bare monoclinic ZrO2(-111), reaction Zr(acac)* + Hacac(g) → Zr(acac)2* + H* (on O) at a top Zr atom (originally bonded to 6 O), 1.33 nm² cell by rev-vdW-DF2//r²SCAN+rVV10 (remark: not checked against measurements; a state may be metastable; crowded by its periodic images) → energy change on ligand uptake -1.82 eV
the reaction Mo(OH)* → Mo* + OH* on Si-terminated tetragonal MoSi2(112) by r²SCAN+rVV10//rev-vdW-DF2 (remark: the same calculation in rev-vdW-DF2 missed its lab check; the saddle is mainly another motion than the bond's breaking) → transition-state energy relative to the adsorbed reactant 1.30 eV